{"formula": "the aqueous equilibrium [Sn(OH)5(H2O)]⁻ ⇌ [Sn(OH)6]²⁻ + H⁺", "xc": "r2SCAN-D4/SMD//B3LYP-D4 with 12 explicit outer waters", "remark": "the same calculation in ωB97M-V/SMD missed its lab check; the method's mean absolute error on like measurements is 2.6 log units", "pK_a at 25 °C": 7.7}
{"formula": "solution-phase equilibrium [Cu(C2H7NO)(H2O)]⁺ ⇄ [Cu(C2H7NO)(OH)] + H⁺ (solvent: water)", "case": "ligand, in any protonation state: ethanolamine", "xc": "ωB97M-V/SMD//B3LYP-D4 with 12 explicit outer waters", "remark": "this method missed its lab check; the method's mean absolute error on like measurements is 1.6 log units", "pK_a at 25 °C": 6.3, "ΔG°_rxn(25 °C) [kJ mol⁻¹]": 35.7}